When iridium oxide [P-3m1] (non-spin-polarized) is calculated with DFT-r2SCAN, the heat of formation is -0.65 eV/atom. As measured, IrO2 (P42/mnm) has a formation enthalpy of -242.7 kJ/mol (298.15 K).
When YThRu4 [F-43m] is calculated with DFT-r2SCAN, the heat of formation is -0.29 eV/atom.
When silver bismuth sulfide [Fd-3m] is calculated with r²SCAN+rVV10, the heat of formation is -0.33 eV/atom. As measured, AgBiS2 (phase not stated) has a formation enthalpy of -118.6 kJ/mol (298 K, EMF).
We ran DFT-r2SCAN on La2CuGe6 [Amm2] and found that its heat of formation is -0.49 eV/atom.
When K2NbOBr5 [Imm2] is calculated with optB86b-vdW, the heat of formation is -1.59 eV/atom.
When Mg5In [P-3m1] is calculated with DFT-r2SCAN, the heat of formation is -0.02 eV/atom.
We ran r²SCAN+rVV10 on Y3ReB7 [Cmcm] and found that its heat of formation is -0.68 eV/atom.
When bismuth bromide [Cmcm] is calculated with r²SCAN+D4, the heat of formation is -0.79 eV/atom. Experimentally, BiBr3 (P21/c) has a formation enthalpy of -276.1 kJ/mol (298 K).